Simulation summary

According to r²SCAN+rVV10, the (110) facet of LiSn$_{3}$Te$_{4}$ (Cmmm, #65) has a surface formation energy of 0.4 J/m2.

At the r²SCAN+rVV10 level, the (103) facet of LaTh$_{2}$As$_{3}$ (Immm, #71) shows a surface formation energy of 1.0 J/m2.

According to RPBE, the (11$\bar{2}$3) facet of CdSnBiSb (R3m, #160) has a surface formation energy of 0.2 J/m2.

According to r²SCAN+rVV10, the (31$\bar{1}$) facet of AgZnGaS$_{3}$ (Cm, #8) has a surface formation energy of 0.7 J/m2.

According to r²SCAN+rVV10, the (102) surface of Ba2SnSb3 (Pnma) has a surface formation energy of 0.5 J/m2.

According to r2SCAN meta-GGA, the (130) surface of Gd3LuTa12O36 (Cm) has a surface formation energy of 1.4 J/m2.

At the r2SCAN meta-GGA level, the (112) facet of ScCuGa$_{5}$ (P4/mmm, #123) shows a surface formation energy of 0.8 J/m2.

According to r2SCAN meta-GGA, the (101) facet of Zr$_{3}$P (P4$_{2}$/n, #86) has a surface formation energy of 1.9 J/m2.

According to r2SCAN meta-GGA, the (113) facet of Mg$_{7}$CdTa$_{16}$O$_{48}$ (Fmmm, #69) has a surface formation energy of 1.5 J/m2.

At the r2SCAN meta-GGA level, the (100) facet of W5Si3-type Cr$_{5}$Si$_{3}$ (spin polarization neglected) shows a surface formation energy of 2.4 J/m2.

At the r2SCAN meta-GGA level, the (103) facet of BaCo$_{2}$P$_{2}$ (I4/mmm, #139) shows a surface formation energy of 0.9 J/m2.

At the r2SCAN meta-GGA level, the (150) surface of PrRhSi2 (Cmcm) shows a surface formation energy of 1.3 J/m2.